Calculated properties

Ir2PtNi [Pmm2]
functional: optB88-vdW
electronic DOS in a window of about ±0.2 eV centered on the Fermi energy: 1.205 states/eV per atom
⟨v_F⟩: 3.157 10⁵ m/s

ordered Hf0.25Zr0.75N [C2/m], -1.5% [100] uniaxial strain
functional: DFT-LDA
electronic DOS in a window of about ±0.2 eV centered on the Fermi energy: 0.313 states/eV per atom

Mg3TaAu4 [P4/mmm]
functional: DFT-LDA
electronic DOS in a window of about ±0.2 eV centered on the Fermi energy: 0.374 states/eV per atom

Ta3WS6 [R3]
functional: DFT-LDA
electronic DOS in a window of about ±0.2 eV centered on the Fermi energy: 0.562 states/eV per atom

TaMnPd2 [I4/mmm]
functional: r²SCAN
remark: not the ground state
electronic DOS in a window of about ±0.2 eV centered on the Fermi energy: 0.634 states/eV per atom
⟨v_F⟩: 4.238 10⁵ m/s
degree of spin polarisation around E_F: -52.69 %
maximum local spin moment: 3.647 μB

WPt5 [P4/mmm], at 16 GPa
functional: rSCAN
electronic DOS in a window of about ±0.2 eV centered on the Fermi energy: 1.071 states/eV per atom

Ti5WCo4 [P4/mmm]
functional: BLYP
electronic DOS in a window of about ±0.2 eV centered on the Fermi energy: 1.052 states/eV per atom

ordered Zr0.5Ti0.5Se2 [P2/m], -3% [010] uniaxial strain
functional: r²SCAN+D3(BJ)
electronic DOS in a window of about ±0.2 eV centered on the Fermi energy: 0.123 states/eV per atom
energy relative to the unstrained structure: 7.686 meV per atom
σ_uniaxial (tensile > 0): -3.450 GPa

TaRhNi4 [F-43m]
functional: HSE
electronic DOS in a window of about ±0.2 eV centered on the Fermi energy: 0.614 states/eV per atom
modulus of rigidity (Hill average): 112.3 GPa
E_Hill: 294.1 GPa
C11: 409.1 GPa
C12: 180.9 GPa
C44: 111.2 GPa

Ti [P6/mmm]
functional: SCAN
electronic DOS in a window of about ±0.2 eV centered on the Fermi energy: 0.866 states/eV per atom
⟨v_F⟩: 2.177 10⁵ m/s

TiVS2Se2 [P-3m1], keeping the HfVS2Se2 lattice
functional: r²SCAN+rVV10
electronic DOS in a window of about ±0.2 eV centered on the Fermi energy: 0.381 states/eV per atom
degree of spin polarisation around E_F: 62.80 %
maximum local spin moment: 1.361 μB
orbital part of the moment on the most strongly magnetic element: -0.032 μB

La4SnSiGe4 [P4/m]
functional: optPBE-vdW
remark: doubtful
electronic DOS in a window of about ±0.2 eV centered on the Fermi energy: 0.474 states/eV per atom

BaNiO3-type BaTiSe3, under uniaxial strain of +2% in the [0001] direction, other dimensions fixed
functional: vdW-DF-cx
remark: doubtful
electronic DOS in a window of about ±0.2 eV centered on the Fermi energy: 0.325 states/eV per atom

Fe2Pt2PdNi2 [C2/m]
functional: GGA-PBEsol
electronic DOS in a window of about ±0.2 eV centered on the Fermi energy: 0.912 states/eV per atom
degree of spin polarisation around E_F: -49.72 %
maximum local spin moment: 2.850 μB

IrIn4 [Im-3m]
functional: r²SCAN
electronic DOS in a window of about ±0.2 eV centered on the Fermi energy: 0.784 states/eV per atom

Au7Ni2 [P-31m], -1% [1-100] uniaxial strain
functional: r²SCAN
electronic DOS in a window of about ±0.2 eV centered on the Fermi energy: 0.589 states/eV per atom
energy relative to the unstrained structure: 0.448 meV per atom
σ_uniaxial (tensile > 0): -0.860 GPa

D019 WCo3, NSP calculation
functional: r²SCAN
electronic DOS in a window of about ±0.2 eV centered on the Fermi energy: 0.972 states/eV per atom

LaSb [P4/mmm]
functional: HSE
electronic DOS in a window of about ±0.2 eV centered on the Fermi energy: 0.455 states/eV per atom
⟨v_F⟩: 4.366 10⁵ m/s

Pb2In2S3Po2 [P-3m1], +2.4% biaxial strain parallel to (0001), zero out-of-plane strain
functional: rVV10
electronic DOS in a window of about ±0.2 eV centered on the Fermi energy: 0.118 states/eV per atom

TiFe3Al2 [P4/mmm], ε_biax = -3.6% in the (001) plane
functional: AM05
electronic DOS in a window of about ±0.2 eV centered on the Fermi energy: 0.937 states/eV per atom
degree of spin polarisation around E_F: -50.80 %
maximum local spin moment: 0.921 μB

ordered Cd0.125Zn0.875 [Fm-3m]
functional: DFT-LDA
electronic DOS in a window of about ±0.2 eV centered on the Fermi energy: 0.319 states/eV per atom

YB6 [Pm-3m], under uniaxial strain of +3% in the [111] direction, other dimensions fixed
functional: HSE
electronic DOS in a window of about ±0.2 eV centered on the Fermi energy: 0.106 states/eV per atom

RuCu3Al6 [P3m1]
functional: HSEsol
electronic DOS in a window of about ±0.2 eV centered on the Fermi energy: 0.165 states/eV per atom

Mo5Ni [C2/m]
functional: HSE12s
electronic DOS in a window of about ±0.2 eV centered on the Fermi energy: 0.568 states/eV per atom